Calculated properties

amorphous indium gallium zinc oxide with an atomic ratio of In:Ga:Zn = 1:3:6, hydroxyl's O at interstitial H (charge +1); r²SCAN with a full core hole (remark: such values missed their lab check; a learned potential made the glass; some sites aren't minima in HSE06; some sites include a lasting rearrangement of the glass); 1σ(E_centroid) for O K-edge XAS over 31 sites: 0.25 eV; spectral centroid Ec of the O K-edge absorption over 528–548 eV at 1 eV broadening, calibrated using the measured ZnO peak and averaged over the 7 sites with 1 Ga + 1 Zn coordination: 539.55 eV; spectral centroid Ec of the O K-edge absorption over 528–548 eV at 1 eV broadening, calibrated using the measured ZnO peak and averaged over the 3 sites with 1 Ga + 2 Zn coordination: 539.58 eV; spectral centroid Ec of the O K-edge absorption over 528–548 eV at 1 eV broadening, calibrated using the measured ZnO peak and averaged over the 3 sites with 1 In + 1 Zn coordination: 539.29 eV; spectral centroid Ec of the O K-edge absorption over 528–548 eV at 1 eV broadening, calibrated using the measured ZnO peak and averaged over the 6 sites with 1 In + 2 Zn coordination: 539.39 eV; centroid of the O K-edge X-ray absorption spectrum between 528 and 548 eV, broadened by 1 eV, aligned to the experimental peak of ZnO and averaged over the 8 sites where O is coordinated by 3 Zn: 539.56 eV